{"compound": "vanadium disulfide", "system": "two-dimensional crystal", "method": "PET-OMat-S (machine-learned potential)", "mean in-plane Young's modulus of the sheet [N/m]": 85.62}